Simulation summary

When tetragonal Sc2S (P4/nmm) is calculated with PBEsol, the density of electronic states g(E) within roughly 0.2 eV on either side of the Fermi level is 0.844 states/eV per atom.
When trigonal CaMg2AsBi (P3m1) is calculated with PET-MAD-S 1.6 (machine-learned potential), the lowest zone-centre optic mode frequency (negative when imaginary) is 85.86 cm⁻¹, the orientation-averaged phonon thermal conductivity at room temperature is 2.937 W m⁻¹ K⁻¹, the phonon thermal conductivity perpendicular to the c-axis at room temperature is 3.065 W m⁻¹ K⁻¹, the κ_L,c(300 K) is 2.682 W m⁻¹ K⁻¹ and the direction-averaged lattice contribution to the thermal conductivity at room temperature with every element isotopically pure is 2.951 W m⁻¹ K⁻¹.
When orthorhombic FrK3Br4 (Cmmm) is calculated with TM, the direction-averaged hole mass m_h (harmonic mean) is 1.526 m_e.
When monoclinic Ba2CaSnSeS3 (Pm) is calculated with PBEsol (remark: doubtful: the cell and its end members may not have kept one structure), the E_mix (ref. Ba2CaSnSe4 and Ba2CaSnS4, both P2/m) is 6.217 meV atom⁻¹.
We ran PBEsol on monoclinic Ta2Mo2CN (Pm) (remark: without LO-TO splitting) and found that its highest-frequency Γ mode without LO–TO splitting is 688 cm⁻¹.
When NbPt (Amm2) (-0.5% uniaxial strain along [001]) is calculated with PBEsol, the density of electronic states g(E) within roughly 0.2 eV on either side of the Fermi level is 1.085 states/eV per atom, the total energy per atom referenced to zero strain is 0.110 meV atom⁻¹ and the uniaxial stress σ (positive in tension) is -1.018 GPa.
We ran r2SCAN on triclinic BeZnPb2SbPAs2 (P1) and found that its theoretical density is 6.391 g/cc, its average distance from each atom to its closest neighbor is 2.389 Å, its length of lattice vector a is 5.872 Å, its lattice constant b is 5.884 Å, its c-axis length is 7.238 Å and its average distance between P and its 4 nearest neighbours is 2.473 Å.
When tetragonal AgAl3Bi2Te2 (P-4m2) is calculated with PET-MAD-S 1.6 (machine-learned potential), the incompressibility is 45 GPa.
We ran r2SCAN on tetragonal AgAlSiS4 (I-4) and found that its volume is 22.0 Å³/atom.
When triclinic AgAlSnTe3S (P1) is calculated with PBEsol, the average electron effective mass is 0.39 m_e.
When trigonal InAl5Sb6 (P3m1) (cell parameters taken from InGa5Sb6) is calculated with PET-OMAD-S (machine-learned potential), the lowest zone-centre optic mode frequency (negative when imaginary) is 27.19 cm⁻¹.
When tetragonal ordered In0.5Ga0.25Al0.25N (P-42m) is calculated with MS-B86bl, the calculated E_g^dir is 0.791 eV.